Calculated properties

Compound; Space group; System; Method; Result; experiment
GeSe; -; nanosheet; LAK; electron effective mass m* 0.08 m0; -
SrCaRu2O6; I-42m; at 4 GPa; PET-OMat-S (machine-learned potential); volume 11.8 A^3/atom; -
intermetallic AgCuIn₂; No. 25; -; WC; "near-Fermi-level density of states (DOS, window half-width ≈ 0.2 eV) 0.310 states/eV per atom; average vF 9.177 10⁵ m/s"; -
indium gallium aluminum antimonide (In₂Ga₂AlSb₅); No. 44; +3% biaxial strain in the (001) plane, other dimensions held; PBE; "average nearest-neighbor distance 2.783 angstrom; distance from aluminum to the closest atom in its first coordination shell 2.759 angstrom; first-shell Al bond distance (max.) 2.766 angstrom"; -
O₃SiZn; No. 72; +1.5% biaxial strain in the (001) plane; PBEsol; "E_strain 2.542 meV/atom; average in-plane stress (tensile positive) 2.081 GPa"; -
intermetallic Ni₄CuAl₅; No. 83; -; SevenNet-0 (machine-learned potential); lowest zone-centre optic mode frequency (negative when imaginary) 70.59 cm^-1; -
hexagonal Co2Ge; P63/mmc; -; LDA; volume 10.9 A^3/atom; -
Fe; I4/mmm; -0.5% biaxial strain in the (001) plane; PBEsol; "near-Fermi-level density of states (DOS, window half-width ≈ 0.4 eV) 1.299 states/eV per atom; largest local spin magnetic moment μ_spin 1.264 μ_B; E_strain 0.922 meV/atom; average in-plane stress (tensile positive) -2.780 GPa"; unstrained Fe (γ, Fm-3m): ordered moment = 0.7 μB (for Fe, neutron diffraction)